## TiSi₂(131) surface step CH₃(ad) → CH₂(ad) + H(ad) (Strukturbericht C54, Si/Ti-terminated, cell edges a < b < c)
harmonic transition-state theory on rev-vdW-DF2 results
remark: this method missed its lab check on barriers
log10 kf(200 °C) in s⁻¹: 5.5
log10 kf(300 °C) in s⁻¹: 6.7
log10 kf(400 °C) in s⁻¹: 7.6
lg(k_rev/s⁻¹) at 300 °C, site-normalised, unit coverages: 5.9

## gas-phase reaction Ir(iPr-amd)(cod) → Ir(cod) + iPr-amd, cod: 1,5-cyclooctadiene, iPr-amd: N,N'-diisopropylacetamidinato
ωB97M(2)//PBE0-D3(BJ) results
remark: not checked against measurements
BDE_298: 496.8 kJ/mol

## gas-phase dissociative ionization e⁻ + Ge(OH)(dmap) → Ge(dmap) + OH⁺ + 2 e⁻, dmap: 1-dimethylamino-2-propoxo
ωB97M-V//ωB97X-D3(BJ) results
remark: not checked against measurements
minimum energy thermochemically required for the reaction at 0 K: 17.40 eV

## ZnInGaO₄ in R3m, no. 160, As-on-Zn substitution (As_{Zn}), chemical potentials referenced to the elemental phases
rev-vdW-DF2 with HSE06 band edges results
remark: an unsure finite-size correction; not checked against measurements
formation energy with the Fermi level at midgap: -0.40 eV
thermodynamically stable charge state at EF = E_VBM + Eg/2: 3 e

## a-SiO₂ with an OH site density of 4.1 sites/nm², reaction O-H* + MoCl5 → O-MoCl4* + HCl at a full inhibitor layer of phenylphosphonic acid (bound by PhPO3H2 + OH* → PC6H6O3* + H2O; 3.4 per nm²), less one molecule per cell,, in-plane cell area 1.45 nm²
r2SCAN+rVV10 results
remark: not checked against measurements; from a constrained structure, not a true saddle; one patch of a glass that a learned potential made; the slab has a lower form
ETS − E(separated reactants): 0.43 eV
activation energy from the adsorbed state: 2.23 eV
ETS(inhibited) − ETS(uninhibited), each at its best site: 0.84 eV

## Ruddlesden-Popper Sr₂TiO₄ supercell (4 f.u.) containing 2 La and 2 Na on the Sr sublattice, lowest arrangement found, stress-free, space group Cmm2, the ideal Ruddlesden-Popper cell's axes a ≤ b
PBEsol on r2SCAN+rVV10 geometries results
remark: not checked against measurements
mean Born dynamical charge of lanthanum in the a direction: 3.91 e
average Born effective charge of La along the b axis: 3.99 e
average Born effective charge of La along the c axis: 3.93 e
mean Born dynamical charge of sodium in the a direction: 1.09 e
average Born effective charge of Na along the b axis: 1.09 e
average Born effective charge of Na along the c axis: 1.40 e

## isolated neutral In–Hg diatomic system, lowest state found, referenced to the free atoms
scalar-relativistic ωB97M-V results
remark: not checked against measurements
two-body interaction energy at 1.5 Å separation: 40.71 eV
two-body interaction energy at 1.6 Å separation: 26.74 eV
two-body interaction energy at 1.8 Å separation: 11.51 eV
two-body interaction energy at 2 Å separation: 4.848 eV
two-body interaction energy at 2.2 Å separation: 1.912 eV
two-body interaction energy at 2.4 Å separation: 0.631 eV

## gas-phase dissociative electron attachment e⁻ + RuMe3 → RuMe2 + CH3⁻
ωB97M-V//ωB97X-D3(BJ) results
remark: not checked against measurements
minimum energy thermochemically required for the reaction at 0 K: 2.35 eV

## amorphous Ga-Zn mixed oxide with a molar Ga-to-Zn ratio of 1:1, O atom (neighbours Ga at 1.85 Å (which has 4 O), Ga at 1.92 Å (4 O), Ga at 2.01 Å (5 O), Zn at 2.22 Å (4 O); 2.58 Å from the defect) at an O vacancy (charge +2; the missing O was bonded to 1 Ga and 3 Zn; nearest metals Ga at 2.1 Å, Zn at 2.2 Å, Zn at 2.2 Å, Zn at 2.2 Å and Ga at 3.0 Å)
LAK on r2SCAN geometries results
remark: such values missed their lab check; a learned potential made the glass; includes a lasting rearrangement of the glass; the sign means little, as η is near 1
oxygen-17 quadrupolar coupling C_Q: -2.99 MHz
EFG asymmetry parameter η: 0.90

## chlorine-passivated Si(100)-2×1 surface with one chlorine atom on each dimer atom, etch step (*Si)2(*SiCl)Si• + CF3I(g) → (*Si)2(*SiCl)SiI + CF3(g) (the dangling bond taking I from CF3I), A_cell = 1.18 nm²
r2SCAN+rVV10 results
change in outward dipole moment per cell after the reaction step and removal of any gaseous product, relative to the surface before the step: 0.02 e Å

## zinc blende Ge₀.₅Si₀.₅ in F4̄3m, no. 216, Ca-on-Si substitution (Ca_{Si}), ordered cell, q = 0, Ca relaxed off-site, n_def = 1e20 cm⁻³
PBEsol (partly with r2SCAN force constants) + T-matrix and Boltzmann transport results
remark: the same calculation in r2SCAN missed its lab check; rough, as its electronic state depends on the k-points; the real, disordered material conducts heat much less well; rough, as an atom is too loosely held to be harmonic; rough, as it relaxed to another structure than r2SCAN's; that move may be an artifact of one k-point; rough, as its distortion may be an artifact of one k-point; sensitive to a small gap between the defect's levels
average inverse phonon lifetime due to defects at 0.5 THz: 0.63 ns⁻¹
average inverse phonon lifetime due to defects at 1 THz: 27 ns⁻¹
average inverse phonon lifetime due to defects at 1.5 THz: 300 ns⁻¹
average inverse phonon lifetime due to defects at 2 THz: 160 ns⁻¹
average inverse phonon lifetime due to defects at 3 THz: 150 ns⁻¹
average inverse phonon lifetime due to defects at 4 THz: 120 ns⁻¹

## ZrSi₂ in Cmcm, no. 63, (131) facet, outer planes as cut: Si/Zr/Si2/ZrSi at depths of 0.0/0.1/0.2/0.4 Å, axes: 3.7 × 14.8 × 3.7 Å
optB88-vdW//rev-vdW-DF2 results
remark: not checked against measurements
surface energy per unit area: 1.63 J m⁻²

## defect complex V_O + 2 H near the heterointerface of an amorphous Al₂O₃ film on amorphous InGaZnO₄, distance from interface 1 into the amorphous Al₂O₃: 1.2 Å
HISS results
remark: one site in one model; a metastable level in HSE06; the passivant doesn't stay bonded at the defect; includes a wider rearrangement of the stack; its depth differs with its charge; the same calculation in HSE06 missed its lab check
+3/+2 trap level above the valence band edge of amorphous InGaZnO₄: 2.34 eV

## Sr₃Zr₂O₇ member of the Ruddlesden-Popper homologous series, (001) film at -2% biaxial strain, space group Cmc21, the ideal Ruddlesden-Popper cell's axes a ≤ b
r2SCAN+rVV10 results
remark: not checked against measurements
mean polar displacement Δ_Zr along a: 0.007 Å
average b-axis polar displacement of zirconium atoms: 0.007 Å
mean Zr polar displacement along the c axis: 0.000 Å
ionic polarization calculated from formal charges: 3.3 μC/cm2

## clean Ru(0001), reaction Ru(tmm)(CO)3 → C7H5O3Ru* + H* (by C-H scission; Ru(tmm)(CO)3 = tricarbonyl(trimethylenemethane)ruthenium) at a full inhibitor layer of methanethiol (bound by MeSH → CH3S* + ½ H2; 6.3 per nm²), less one molecule per cell,, 1.57 nm² slab cell, gas phase at 10 Pa
transition-state theory on rev-vdW-DF2//r2SCAN+rVV10 results
remark: not checked against measurements; an unconfirmed saddle; other bonds change too; the inhibitors move aside, over an unknown barrier; with estimated vibrations
decadic logarithm of the reverse reaction rate constant, k in s⁻¹, at 250 °C: 6.9

## interstitial Se atom located within the sheet of suspended single-layer Janus 2H-MoSSe
HSE06 results
remark: the same atoms are lower as another defect; such values missed their lab check
(0/−) charge transition level above the VBM: 2.00 eV
(0/−) charge transition level below the CBM: 0.11 eV
Fermi-level position of the 0/-1 charge-state transition, with the vacuum level as zero: -4.07 eV